Simulation summary

With r2SCAN+SOC, we obtain for InSnF5 (space group Immm) (+0.75% biaxial strain in the (001) plane) a volume of 21 Å³ per atom.

Calculations on ScAuAg (space group I4mm) (+2% uniaxial strain along [110], other dimensions held) with HSE06 yield a theoretical electronic band gap of 0.0 eV.

Calculations on Au5In (space group P-6m2) with optB86b-vdW yield a ΔEf of 0.0 eV atom⁻¹.

With PBEsol, we obtain for Al2TeSe4 (space group I4/m) (-3% uniaxial strain along [110], other dimensions held) a theoretical electronic band gap of 1.4 eV.